Simulation summary

transition-state theory on HSE06-D3(BJ)//r2SCAN+rVV10 predicts that the reaction Hf(NEtMe)4 → HfC12H32N4(H)* (in which the surface's O-H bond parts, with what it took from the surface in brackets; Hf(NEtMe)4 = tetrakis(ethylmethylamido)hafnium) at a full inhibitor layer of (dimethylamino)trimethylsilane (bound by SiMe3(NMe2) + H* → SiC3H9* + C2H7N; 2.5 per nm²) on amorphous HfO₂ with 6.7 OH/nm² (1.19 nm² slab cell, gas phase at 10 Pa) (remark: not checked against measurements; an unconfirmed saddle; one patch of a glass that a learned potential made; with estimated vibrations) has a log10 of the one-way (forward) rate per site in s⁻¹ at 250 °C, with no reverse reaction of -1.1.
transition-state theory on r2SCAN+rVV10 gives the reaction [C2H5S2]* + MoCl5 → Cl* + [C2H5S2]MoCl4* at a full inhibitor layer of 1,2-ethanedithiol (bound by ethanedithiol → C2H5S2* + ½ H2; 3.4 per nm²), less one molecule per cell, on bare TiN(100) (1.78 nm² cell, gas at 10 Pa) (remark: not checked against measurements; from a constrained structure, not a true saddle; no saddle was found; the reference layer relaxed to a lower form; with estimated vibrations) a log10 of the one-way (forward) rate per site in s⁻¹ at 400 °C, with no reverse reaction of 4.1.